According to PBEsol+D3, the AsLiSr (010) surface (space group Pnma, #62) (6.7 Å thick film) (remark: doubtful: it includes the strain energy of another functional's geometry) has a surface energy γ of 1.04 J m-2. At the PET-OMat-S (machine-learned potential) level, P2YZr (space group R-3m, #166) (remark: without LO-TO splitting) shows a highest phonon wavenumber at q = 0 (without LO–TO splitting) of 333 cm-1. At the DFT (PBEsol) level, the CoGaPtSc (110) surface (space group F-43m, #216) (8.7 Å thick film) shows a DOS near EF (about ±0.2 eV) of 0.560 states/eV per atom, a degree of spin polarisation around EF of 12.43 % and a maximum local spin moment of 0.686 μ_B. At the r2SCAN meta-GGA level, SrTe3 (space group P-421m, #113) shows an E_form of -0.93 eV atom⁻¹. According to DFT (PBEsol), the barium cobaltite (100) surface (space group Cmcm, #63) (8.5 Å thick film) has a DOS near EF (about ±0.2 eV) of 0.653 states/eV per atom and a degree of spin polarisation around EF of -45.18 %. At the WC level, the BiO8Sc2W (010) surface (space group Cmmm, #65) (6.9 Å thick film) (remark: doubtful: it includes the strain energy of another functional's geometry) shows a surface energy γ of 0.51 J m-2. At the DFT (PBEsol) level, the (110) surface of NiCuAl2 (space group P4/mmm) (4.1 Å film) shows a DOS near EF (about ±0.2 eV) of 0.339 states/eV per atom. According to r²SCAN+rVV10, a Mn-on-Mg substitution (Mn_Mg) (site 1 of 3) in modified spinel magnesium orthosilicate (1/8 substitution) has a net spin magnetic moment per cell of 5 μ_B and a maximum local spin moment of 4.311 μ_B. At the HSE06 hybrid DFT level, a Hf-on-Nb substitution (Hf_Nb) in cation-ordered rock salt lithium orthoniobate (1/4 substitution) shows a calculated max. energy gap near EF of 4.928 eV, a calculated gap between the highest occupied and lowest unoccupied levels of 0.000 eV, a net spin magnetic moment per cell of 1 μ_B and a maximum local spin moment of 0.217 μ_B. At the DFT (PBEsol) level, a S-on-F substitution (S_F) (site 1 of 2) in CdF6Fr2K (space group I4/m, #87) (1/18 substitution) shows a ΔE_sub of 3.87 eV. At the r²SCAN+rVV10 level, a two-dimensional (2D) nanosheet of AgCl3Co shows an E_vac − E_CBM of 5.11 eV. At the r2SCAN meta-GGA level, ordered Cs0.5Rb0.5CdSb (space group P4mm, #99) shows a length of lattice vector a of 4.944 Å, a unit-cell parameter c of 8.854 Å, a theoretical density of 5.269 g/cm^3, an average distance from each atom to its closest neighbor of 3.239 Å and an average distance between Sb and its 4 nearest neighbours of 2.988 Å. According to r²SCAN+D3(BJ)-ATM, the InPtRhSc (100) surface (space group I-4m2, #119) (8.5 Å thick film) (remark: doubtful: it includes the strain energy of another functional's geometry) has a surface energy γ of 1.77 J m-2. At the r2SCAN meta-GGA level, a Pt-on-Sn substitution (Pt_Sn) in stannite-type CZTSe (1/4 substitution) shows a ΔE_sub of 1.63 eV. At the r2SCAN meta-GGA level, the NbSi2Zr2 (101) surface (space group P4/mbm, #127) (11.4 Å thick film) shows an average distance from each atom to its closest neighbor of 2.582 Å, a slab thickness between the outermost nuclei of 10.60 Å and a minimum atomic pair distance r_min of 2.380 Å. At the DFT (PBEsol) level, a Te-on-As substitution (Te_As) in AlAsIn3N3 (space group Pm, #6) (1/4 substitution) shows a ΔE_sub of 0.55 eV.